Simulation summary

## grain boundary diffusion of Ga along the Σ5 (210)[001] symmetric tilt grain boundary in fcc Al
DFT (PBEsol) results
remark: the same calculation in r2SCAN missed its lab check; may depend on the cell's width
migration activation energy E$_m$ of interstitial(cy) Ga parallel to [1$\bar{2}$0]: 0.67 eV